DFT results

r2SCAN gives CuNbO3 [C2/m] (+2.4% biaxial strain in the (001) plane) (remark: without LO-TO splitting) a top optical phonon of 891 cm-1.
r2SCAN predicts that VWRhPt [Pmmm] (+3% shear strain between [100] and [001]) has a theoretical band gap of 0.00 eV.
LDA gives CsAgCl2 [P4/nmm, no. 129] a theoretical smallest direct gap of 2.523 eV.
HSE06 gives Zn2HfO4 [C2/m, no. 12] (+1% biaxial strain in the (010) plane) (remark: without LO-TO splitting) a top optical phonon of 725 cm-1.